Formula & Symmetry & Case & Theory & Remark & Result \\
\hline
N1 Ta1 & P-6m2 & He diffusing interstitially, highest TS for [001] diffusion, He coordination: 3 Ta + 3 N & DFT-r2SCAN & - & net Bader charge of helium -0.10 e; V_Bader(He) 3.2 Å³ \\
amorphous phase of Al2O3 & - & one He atom, at the transition state in the bottleneck of one simulation cell, within a ring of 4 Al and 4 O, centered 1.91 Å from the nearest atom of the unperturbed glass, shortest contact He···O 2.05 Å & r2SCAN+rVV10 & a learned potential made the glass & helium partial charge from Bader analysis -0.06 e; maximum atomic displacement of the glass 0.15 Å; ΔE_strain of the amorphous host 0.19 eV \\
amorphous phase of Ga2O3 & - & one He atom, at rest in the deepest energy well of a single cell, centered 2.3 Å from the closest atom of the undisturbed matrix, with a closest contact of 2.38 Å between He and O & r2SCAN+rVV10 & a learned potential made the glass & helium partial charge from Bader analysis -0.03 e; maximum atomic displacement of the glass 0.11 Å; ΔE_strain of the amorphous host 0.03 eV \\
Si & Fd-3m & He interstitial at the (111) intrinsic stacking fault, net charge 0 e & r2SCAN (VASP) & - & Bader charge of He at the lowest-energy site in the fault -0.1 e; minimum He–Si separation for the most stable site within the fault 2.550 Å; Bader charge of He far from the fault -0.1 e; distance from He to its nearest Si neighbor in the bulk-like region far from the fault 2.401 Å; ΔV_rel at a site remote from the fault plane 4.2 Å³ \\